formula, theory, remark, result
the asymmetric 67° grain boundary (-4 7 -1)/(1 -6 13) in C11b MoSi2, r²SCAN, not checked against measurements, grain boundary energy 2.18 J m-2
the Σ17 (334)[1-10] symmetric tilt grain boundary in bcc Mo, r²SCAN, this method missed its lab check, grain boundary energy 1.998 J m-2; area-normalised excess volume 0.20 Å